LaScMoO6 (P312), holes
functional: HSE06 + SOC
900 K Seebeck coefficient when doped to 1e+18 carriers per cubic centimeter: 843 μV/K
900 K Seebeck coefficient when doped to 1e+19 carriers per cubic centimeter: 645 μV/K
900 K Seebeck coefficient when doped to 1e+20 carriers per cubic centimeter: 446 μV/K
900 K Seebeck coefficient when doped to 1e+21 carriers per cubic centimeter: 252 μV/K

AgAsS (Pnma, orthorhombic)
functional: HSE06 + SOC
intrinsic Seebeck coefficient at room temperature with DOS scattering: 380 μV/K
intrinsic Seebeck coefficient at 600 K with DOS scattering: 204 μV/K
intrinsic Seebeck coefficient at 900 K with DOS scattering: 116 μV/K